According to LAK on r²SCAN geometries, a Ga atom (bonded to 4 O at 1.83 to 1.91 Å) (the lower in coupling of 2 such) in amorphous In-Ga-Zn-O (In:Ga:Zn = 1:2:1) (pristine structure from quench run 3) (remark: such values missed their lab check; a learned potential made the glass) has a ⁷¹Ga quadrupolar coupling constant C_Q of 19.2 MHz. According to r2SCAN, a Ga atom (bonded to 4 O; 3.49 Å from the defect) at an O vacancy holding one H (charge -1; as H on metal; the missing O was bonded to 3 Ga; nearest metals Ga at 1.6 Å, Ga at 1.8 Å, Ga at 2.1 Å, Ga at 3.4 Å and Ga at 3.4 Å) in amorphous Ga-Zn oxide (Ga:Zn = 5:1) (remark: such values missed their lab check; a learned potential made the glass; metals trap two of the electrons, and in HSE06 such forms are almost never as stable as charge +1) has a ⁷¹Ga quadrupolar coupling constant C_Q of 21.1 MHz and a η (EFG) of 0.20. At the LAK on r²SCAN geometries level, a Ga atom (neighbours O at 1.83, 1.85 and 1.88 Å; H at 1.66 Å; nearest metal Zn at 3.06 Å; 1.66 Å from the defect) at an O vacancy holding one H (charge +1; as H on metal; the missing O was bonded to 1 In, 2 Ga and 1 Zn; nearest metals Ga at 1.8 Å, Zn at 1.9 Å, In at 2.6 Å, Ga at 2.9 Å and Ga at 3.3 Å) in amorphous In-Ga-Zn-O (In:Ga:Zn = 1:3:6) (remark: such values missed their lab check; a learned potential made the glass; includes a lasting rearrangement of the glass; the sign means little, as η is near 1) shows a ⁷¹Ga quadrupolar coupling constant C_Q of 11.1 MHz and a η (EFG) of 0.90. At the LAK on r²SCAN geometries level, a Ga atom (bonded to 4 O; 3.30 Å from the defect) at interstitial H (charge -1; as H on metal; nearest metals Zn at 1.8 Å, In at 1.8 Å, In at 2.6 Å, In at 3.2 Å and Ga at 3.3 Å) in amorphous InGaZnO4 (remark: such values missed their lab check; a learned potential made the glass; usually not the lowest form at this charge; includes a lasting rearrangement of the glass) shows a ⁷¹Ga quadrupolar coupling constant C_Q of 22.0 MHz. According to HSE06 on r²SCAN geometries, a Ga atom (with a share of the trapped electrons; neighbours O at 1.83, 1.85 and 1.90 Å; nearest metal In at 2.64 Å; 2.47 Å from the defect) at an O vacancy holding one H (charge -1; as H on metal; the missing O was bonded to 2 In and 2 Zn; nearest metals Zn at 2.0 Å, In at 2.3 Å, In at 2.4 Å, Ga at 2.5 Å and Zn at 2.6 Å) in amorphous In-Ga-Zn-O (In:Ga:Zn = 3:1:1) (remark: such values missed their lab check; a learned potential made the glass; it may ionize in a larger cell; metals trap two of the electrons, and in HSE06 such forms are almost never as stable as charge +1) has a ⁷¹Ga quadrupolar coupling constant C_Q of 16.9 MHz and a η (EFG) of 0.53. At the r2SCAN level, a Ga atom (bonded to 4 O at 1.76 to 1.88 Å) in amorphous In-Ga-Zn-O (In:Ga:Zn = 2:1:1) (pristine structure from quench run 7) (remark: such values missed their lab check; a learned potential made the glass) shows a ⁷¹Ga quadrupolar coupling constant C_Q of -22.7 MHz and a η (EFG) of 0.42. According to r2SCAN, a Ga atom (bonded to 5 O; 2.50 Å from the defect) at interstitial H (charge -1; as a hydroxyl; nearest metals Ga at 2.5 Å, Ga at 2.5 Å, Ga at 2.7 Å, Ga at 3.0 Å and Ga at 3.1 Å) in amorphous In-Ga oxide (In:Ga = 1:5) (remark: such values missed their lab check; a learned potential made the glass; metals trap two of the electrons, and in HSE06 such forms are almost never as stable as charge +1; includes a lasting rearrangement of the glass) has a ⁷¹Ga quadrupolar coupling constant C_Q of 18.8 MHz and a η (EFG) of 0.62. According to r2SCAN, a Ga atom (bonded to 4 O; 3.56 Å from the defect) at interstitial H (charge +1; as a hydroxyl; nearest metals In at 2.7 Å, In at 2.7 Å, In at 2.7 Å, Ga at 3.0 Å and In at 3.3 Å) in amorphous In-Ga mixed oxide with a molar In-to-Ga ratio of 1:1 (remark: such values missed their lab check; a learned potential made the glass; the sign means little, as η is near 1) has a ⁷¹Ga quadrupolar coupling constant C_Q of -22.3 MHz and a η (EFG) of 0.99. At the r2SCAN level, a Ga atom (bonded to 4 O at 1.82 to 1.89 Å) (the 2nd highest in coupling of 3 such) in amorphous Ga-Zn oxide (Ga:Zn = 1:1) (defect-free, quenched sample 1) (remark: such values missed their lab check; a learned potential made the glass) shows a ⁷¹Ga quadrupolar coupling constant C_Q of -15.3 MHz and a η (EFG) of 0.09. According to HSE06 on r²SCAN geometries, a Ga atom (neighbours O at 1.84, 1.84 and 1.87 Å; H at 1.61 Å; nearest metal Zn at 3.19 Å; 1.61 Å from the defect) at an O vacancy holding two H (charge 0; as two H on metals; the missing O was bonded to 2 Ga and 1 Zn; nearest metals Zn at 1.9 Å, Ga at 1.9 Å, Ga at 2.1 Å, Ga at 3.0 Å and Ga at 3.1 Å) in amorphous In-Ga-Zn-O (In:Ga:Zn = 1:1:4) (remark: such values missed their lab check; a learned potential made the glass; includes a lasting rearrangement of the glass) has a ⁷¹Ga quadrupolar coupling constant C_Q of -7.9 MHz and a η (EFG) of 0.46. At the LAK on r²SCAN geometries level, a Ga atom (bonded to 4 O; 3.22 Å from the defect) at interstitial H (charge -1; as H on metal; nearest metals Zn at 1.7 Å, In at 1.8 Å, Zn at 2.6 Å, Zn at 3.1 Å and Ga at 3.2 Å) in amorphous In-Ga-Zn-O (In:Ga:Zn = 5:1:3) (remark: such values missed their lab check; a learned potential made the glass; usually not the lowest form at this charge) shows a ⁷¹Ga quadrupolar coupling constant C_Q of 6.4 MHz. At the HSE06 on r²SCAN geometries level, a Ga atom (bonded to 4 O; 3.06 Å from the defect) at an O vacancy holding two H (charge 0; as two H on metals; the missing O was bonded to 2 In and 1 Ga; nearest metals In at 1.8 Å, Ga at 1.8 Å, In at 2.3 Å, Ga at 3.1 Å and Ga at 3.2 Å) in amorphous In-Ga-Zn-O (In:Ga:Zn = 1:3:2) (remark: such values missed their lab check; a learned potential made the glass) shows a ⁷¹Ga quadrupolar coupling constant C_Q of 13.2 MHz. According to LAK on r²SCAN geometries, a Ga atom (neighbours O at 1.89, 1.93, 1.94, 1.97 and 2.22 Å; nearest metal In at 2.99 Å; 2.28 Å from the defect) at interstitial H (charge +1; as a hydroxyl; nearest metals Ga at 2.3 Å, In at 2.5 Å, In at 2.5 Å, Ga at 2.7 Å and Ga at 2.9 Å) in amorphous In-Ga mixed oxide with a molar In-to-Ga ratio of 1:2 (remark: such values missed their lab check; a learned potential made the glass) has a ⁷¹Ga quadrupolar coupling constant C_Q of 29.0 MHz and a η (EFG) of 0.53. According to r2SCAN, a Ga atom (bonded to 4 O and 1 H; to 4 O without the defect; 2.19 Å from the defect) at interstitial H (charge -1; as H on metal; nearest metals Ga at 1.6 Å, Ga at 2.2 Å, Ga at 3.2 Å, Ga at 3.3 Å and In at 3.4 Å) in amorphous In-Ga-Zn oxide (In:Ga:Zn = 1:4:1) (remark: such values missed their lab check; a learned potential made the glass; usually not the lowest form at this charge; includes a lasting rearrangement of the glass) has a ⁷¹Ga quadrupolar coupling constant C_Q of -21.3 MHz and a η (EFG) of 0.87. At the HSE06 on r²SCAN geometries level, a Ga atom (bonded to 5 O at 1.86 to 2.03 Å) in amorphous form of Ga2O3 (pristine structure from quench run 4) (remark: such values missed their lab check; a learned potential made the glass) shows a ⁷¹Ga quadrupolar coupling constant C_Q of 11.9 MHz. At the LAK on r²SCAN geometries level, a Ga atom (bonded to 4 O; to 5 O without the defect; 2.35 Å from the defect) at an O vacancy holding two H (charge +2; as one H on metal and a hydroxyl; the missing O was bonded to 2 In, 1 Ga and 1 Zn; nearest metals In at 2.1 Å, Zn at 2.2 Å, In at 2.2 Å, Ga at 2.4 Å and Ga at 3.7 Å) in amorphous In-Ga-Zn-O (In:Ga:Zn = 10:1:1) (remark: such values missed their lab check; a learned potential made the glass) shows a ⁷¹Ga quadrupolar coupling constant C_Q of 17.8 MHz. According to r2SCAN, a Ga atom (bonded to 4 O; 3.01 Å from the defect) at interstitial H (charge +1; as a hydroxyl; nearest metals Ga at 2.4 Å, Zn at 2.6 Å, In at 2.7 Å, Ga at 2.8 Å and In at 2.9 Å) in amorphous In-Ga-Zn-O (In:Ga:Zn = 2:2:1) (remark: such values missed their lab check; a learned potential made the glass) has a ⁷¹Ga quadrupolar coupling constant C_Q of 24.7 MHz and a η (EFG) of 0.33. According to r2SCAN, a Ga atom (bonded to 4 O; 3.66 Å from the defect) at interstitial H (charge -1; as a hydroxyl; nearest metals In at 2.6 Å, In at 2.6 Å, In at 3.2 Å, Ga at 3.2 Å and In at 3.3 Å) in amorphous In-Ga mixed oxide with a molar In-to-Ga ratio of 3:1 (remark: such values missed their lab check; a learned potential made the glass; it may ionize in a larger cell; metals trap two of the electrons, and in HSE06 such forms are almost never as stable as charge +1) has a ⁷¹Ga quadrupolar coupling constant C_Q of -14.5 MHz and a η (EFG) of 0.76. At the LAK on r²SCAN geometries level, a Ga atom (bonded to 4 O; 3.91 Å from the defect) at an O vacancy holding two H (charge 0; as two H on metals; the missing O was bonded to 4 In; nearest metals In at 1.9 Å, In at 2.2 Å, In at 2.4 Å, In at 2.4 Å and Ga at 3.4 Å) in amorphous In-Ga-Zn-O (In:Ga:Zn = 3:1:2) (remark: such values missed their lab check; a learned potential made the glass) shows a ⁷¹Ga quadrupolar coupling constant C_Q of 20.2 MHz. At the r2SCAN level, a Ga atom (bonded to 5 O; to 6 O without the defect; 2.37 Å from the defect) at an O vacancy (charge 0; the missing O was bonded to 2 In and 2 Ga; nearest metals In at 1.9 Å, Ga at 2.2 Å, In at 2.3 Å, Ga at 2.4 Å and In at 2.9 Å) in amorphous In-Ga-Zn-O (In:Ga:Zn = 3:2:1) (remark: such values missed their lab check; a learned potential made the glass) shows a ⁷¹Ga quadrupolar coupling constant C_Q of -7.4 MHz and a η (EFG) of 0.14.